{"compound": "ZrSe₂ (zirconium diselenide)", "space_group": "P3̄m1", "system": "+2% uniaxial strain along [1-100]", "method": "LDA", "strain-induced change in total energy [meV atom⁻¹]": 3.015, "stress along the uniaxial loading direction (positive for tension) [GPa]": 2.122}
{"compound": "MoSi₂C₃", "space_group": "Imm2", "system": "-2.25% uniaxial strain along [100]", "method": "MACE-MPA-0 (machine-learned potential)", "strain-induced change in total energy [meV atom⁻¹]": 5.111, "stress along the uniaxial loading direction (positive for tension) [GPa]": -6.377}
{"compound": "HfZr3O8", "space_group": "Pmm2", "system": "+1% biaxial strain in the (010) plane", "method": "PET-OMat-S (machine-learned potential)", "strain-induced change in total energy [meV atom⁻¹]": 1.855, "average in-plane stress (σxx + σyy)/2 (tensile > 0) [GPa]": 2.476}
{"compound": "Ge₃N₂P₂", "space_group": "Pm", "system": "+2% biaxial strain in the (001) plane", "method": "SevenNet-0 (machine-learned potential)", "strain-induced change in total energy [meV atom⁻¹]": 3.313, "average in-plane stress (σxx + σyy)/2 (tensile > 0) [GPa]": 1.537}
{"compound": "CuPt-ordered In₀.₅Ga₀.₅Sb", "system": "-1% uniaxial strain along [0001]", "method": "PBE", "strain-induced change in total energy [meV atom⁻¹]": 0.790, "stress along the uniaxial loading direction (positive for tension) [GPa]": -0.719}
{"compound": "ordered K₀.₅Na₀.₅I", "space_group": "R3̄m", "system": "-1.5% biaxial strain in the (0001) plane", "method": "r2SCAN", "strain-induced change in total energy [meV atom⁻¹]": 1.279, "average in-plane stress (σxx + σyy)/2 (tensile > 0) [GPa]": -0.378}
{"compound": "NbSSe", "system": "sheet, -1% biaxial strain in its plane", "method": "PET-OMAD-S (machine-learned potential)", "strain-induced change in total energy [meV atom⁻¹]": 2.148, "mean in-plane stress (σxx + σyy)/2 (negative in compression) [N/m]": -1.068}
{"compound": "cubic rubidium hexafluorosilicate", "system": "+0.5% uniaxial strain along [001]", "method": "PET-OMAD-S (machine-learned potential)", "strain-induced change in total energy [meV atom⁻¹]": 0.027, "stress along the uniaxial loading direction (positive for tension) [GPa]": 0.105}
{"compound": "Ge₅Si", "space_group": "P3̄m1", "system": "-3% biaxial strain in the (0001) plane, other dimensions held", "method": "GFN1-xTB (tight binding)", "strain-induced change in total energy [meV atom⁻¹]": 24.65, "average in-plane stress (σxx + σyy)/2 (tensile > 0) [GPa]": -5.915}
{"compound": "Mg6S3Te2Se", "space_group": "P31m", "system": "+1% biaxial strain in the (0001) plane, other dimensions held", "method": "PET-OMAD-S (machine-learned potential)", "strain-induced change in total energy [meV atom⁻¹]": 1.630, "average in-plane stress (σxx + σyy)/2 (tensile > 0) [GPa]": 0.972}
{"compound": "Ga₅InP₅As", "space_group": "P3m1", "system": "-1% uniaxial strain along [0001]", "method": "GFN1-xTB (tight binding)", "strain-induced change in total energy [meV atom⁻¹]": 0.827, "stress along the uniaxial loading direction (positive for tension) [GPa]": -1.088}
{"compound": "A15 AuNb₃", "system": "-1% uniaxial strain along [111]", "method": "r2SCAN", "strain-induced change in total energy [meV atom⁻¹]": 0.637, "stress along the uniaxial loading direction (positive for tension) [GPa]": -1.230}